Simulation summary

At the MS1 level, Li substituting for Cu (site 1 of 2) in Ba2YCu4O8 [Cmmm] (12.5% Li) shows a D(E) averaged from about 0.4 eV below to about 0.4 eV above E$_{F}$ of 0.241 states/eV per atom.
According to GGA-PBEsol, AgAu (11$\bar{2}$0) [P$\bar{6}$m2, No. 187] (film thickness 8.6 Å) has a workfunction of 4.68 eV.
According to r2SCAN+rVV10, the neutral Va$_{\mathrm{Br}}$ defect (site 3 of 4) in molybdenum(III) bromide (MoBr$_{3}$) [Pmmn, No. 59] (periodic cell with 32 atoms) has a total spin moment m$_{s}$ of the cell of 0.993 μB and a maximum atom-resolved spin moment of 2.217 μB.
At the r²SCAN level, the neutral O$_{\mathrm{i}}$ defect in BiPtRaO$_{6}$ [P312, No. 149] (27-atom supercell, referenced to the pure elements) shows an E$_{f}$ of 3.11 eV.
At the GGA-PBEsol level, the neutral Va$_{\mathrm{La}}$ defect in La$_{4}$Si$_{3}$ [I$\bar{4}$3d, No. 220] (periodic cell with 28 atoms) shows a D(E) averaged from about 0.4 eV below to about 0.4 eV above E$_{F}$ of 0.758 states/eV per atom.
According to GGA-PBEsol, the (010) surface of Si [P21/m] (5.8 Å film, hydrogen-capped) has a surface energy γ relative to the bulk crystal and gas-phase H$_{2}$ of 0.134 J/m2.
At the HSE06+D3(BJ) level, the Mg$_{\mathrm{Sb}}$ defect in Sb$_{2}$Se$_{2}$Te [R$\bar{3}$m, No. 166] (1 out of 14) shows a calculated widest DOS gap near the Fermi level E$_{F}$ of 0.755 eV and a calculated highest occupied to lowest unoccupied eigenvalue gap of 0.000 eV.
According to r2SCAN+SOC, a neutral Xe interstitial in PtSnS [Pca21] (24-atom cell, from the pure elements) (remark: doubtful: it includes the strain energy of another functional's geometry) has an E$_{f}$ of 10.33 eV.
At the HSE level, the neutral Va$_{\mathrm{Sb}}$ defect in RuSbP [Pmn2$_{1}$, No. 31] (periodic cell with 24 atoms) shows a calculated highest occupied to lowest unoccupied eigenvalue gap of 0.000 eV.
At the PET-MAD-S 1.6 (machine-learned potential) level, the As$_{\mathrm{Sb}}$ defect (5-fold site) in Ti$_{2}$CuSb$_{3}$ [P$\bar{4}$m2, No. 115] (1 out of 12) shows a substitution energy E$_{sub}$ of -0.49 eV.
According to WC, the Hg$_{\mathrm{Zn}}$ defect (4-fold site) in Zn$_{4}$KP$_{3}$ [R$\bar{3}$m, No. 166] (1 out of 16) (remark: doubtful: it includes the strain energy of another functional's geometry) has a substitution energy E$_{sub}$ of 0.74 eV.
At the GGA-PBEsol level, the neutral Va$_{\mathrm{O}}$ defect in CuNpPO [P4/nmm, No. 129] (periodic cell with 32 atoms) shows a D(E) averaged from about 0.4 eV below to about 0.4 eV above E$_{F}$ of 1.306 states/eV per atom, a degree of spin polarisation around E$_{F}$ of 93.70 %, a total spin moment m$_{s}$ of the cell of 26.37 μB and a maximum atom-resolved spin moment of 2.757 μB.
At the r²SCAN level, Ir$_{8}$BaP$_{4}$ [I4/m, No. 87] shows a D(E) averaged from about 0.4 eV below to about 0.4 eV above E$_{F}$ of 0.387 states/eV per atom.
At the MGGAC level, the neutral Va$_{\mathrm{Mg}}$ defect in Pd$_{4}$Hf$_{3}$Mg [P4/mmm, No. 123] (periodic cell with 32 atoms) shows a D(E) averaged from about 0.4 eV below to about 0.4 eV above E$_{F}$ of 0.768 states/eV per atom.
According to HSE, the Re$_{\mathrm{Ni}}$ defect in L12 FeNi$_{3}$ (1 out of 24) has a D(E) averaged from about 0.4 eV below to about 0.4 eV above E$_{F}$ of 0.215 states/eV per atom, a degree of spin polarisation around E$_{F}$ of 20.50 % and a maximum atom-resolved spin moment of 3.521 μB.
According to GGA-PBEsol, the neutral Y$_{\mathrm{i}}$ defect in Zn$_{4}$YCa [Immm, No. 71] (periodic cell with 24 atoms) has a D(E) averaged from about 0.4 eV below to about 0.4 eV above E$_{F}$ of 0.647 states/eV per atom.
According to r²SCAN, a film with its surfaces parallel to the (0001) planes of Ag$_{2}$Pt$_{3}$ (around 12 angstroms thick, outermost platinum swapped out for copper) has a D(E) averaged from about 0.2 eV below to about 0.2 eV above E$_{F}$ of 0.331 states/eV per atom.
At the HSE level, In$_{2}$MgPo$_{4}$ (101) [I$\bar{4}$2m, No. 121] (film thickness 17.1 Å) shows a mean nearest-neighbour distance of 2.862 angstrom, a separation of the film's two opposite outermost atomic planes of 16.16 angstrom and a shortest interatomic distance of 2.776 angstrom.
According to r2SCAN+rVV10, the neutral Va$_{\mathrm{Ti}}$ defect (site 1 of 2) in Pt$_{12}$CrTi$_{3}$ [P4/mmm, No. 123] (32-atom supercell, referenced to the pure elements) has an E$_{f}$ of 4.00 eV.
At the GGA-PBEsol level, Rb2CoNi2S4 [Fmmm] shows a calculated highest occupied to lowest unoccupied eigenvalue gap of 0.000 eV.
At the GGA-PBEsol level, MoRu2Si [P4/mmm] shows a volume per atom of 13.3 Å^3/atom.
According to HSE, Ti$_{5}$C$_{4}$O (001) [Immm, No. 71] (film thickness 15.2 Å) (remark: doubtful: it includes the strain energy of another functional's geometry) has an E$_{surf}$ of 3.66 J/m2.
According to BEEF-vdW, Ni$_{7}$Co$_{2}$Fe$_{3}$ (001) [C2, No. 5] (film thickness 18.1 Å) (remark: doubtful) has a degree of spin polarisation around E$_{F}$ of -59.65 %.
At the GGA-PBEsol level, a film with its surfaces parallel to the (100) planes of SrBa$_{2}$S$_{3}$ (parent-cubic {110} orientation, thickness of about 11 Å, with replacement of the outermost barium by radium) shows a CBM depth below vacuum of 1.90 eV.